formula & space group & system & functional & remark & result \\
\hline
tetragonal yttrium dicarbide & I4/mmm, no. 139 & Y-site La, 1 in 8 & r2SCAN+SOC & - & substitution energy 0.43 eV \\
LiSr₃IrO₆ & R3̄c, no. 167 & - & DFT-HSE06 & doubtful: the cells may differ in a second way, such as a distortion that only some of them made, so their differences needn't come from the stated change & density of states within about 0.4 eV of the Fermi level 0.024 states/eV per atom; spin polarisation near the Fermi level -99.40 % \\
Ag2GeTe3 & Cm & neutral Ag interstitial, 30-atom cell, from the pure elements & DFT-PBEsol & - & formation energy 0.37 eV \\
NiCu₂Zn₃(101̄0) surface & P3̄m1, no. 164 & 10.6 Å film & DFT-PBEsol & - & work function 4.50 eV \\
Ca2SnO4 & Pbam & Gd substituting for Ca, 1 in 8 & PET-OMat-S+D3(BJ) (machine-learned potential) & - & substitution energy -0.22 eV \\
HfTiSSe₃ & Pm, no. 6 & nanosheet, 3 layers & DFT (LDA) & - & work function 5.67 eV \\
WAl₅ & P6₃22, no. 182 & - & optB88-vdW & - & density of states within about 0.4 eV of the Fermi level 0.190 states/eV per atom \\
Rb2VAs2 & Ibam & Bi substituting for V, 1 in 6 & MACE-MPA-0 (machine-learned potential) & - & substitution energy 0.87 eV \\
Pd₈Ni₃Pt & P1, no. 1 & - & EAM (force field) & - & bulk modulus 174 GPa \\
AlGeTe₃ & P3̄1m, no. 162 & nanosheet, 2 layers & HISS & - & electron affinity 3.82 eV \\
TiNb₅Co₄Ni₂ & Imm2, no. 44 & - & BEEF-vdW & - & density of states within about 0.4 eV of the Fermi level 1.021 states/eV per atom \\
Mn₂Ni₅Ge & Pbam, no. 55 & Ni-site Zn (site 3 of 3), 1 in 20 & DFT-PBEsol & - & density of states within about 0.4 eV of the Fermi level 0.639 states/eV per atom; spin polarisation near the Fermi level -23.33 %; net spin moment of the cell 37.16 μB; largest spin moment on one atom 3.308 μB \\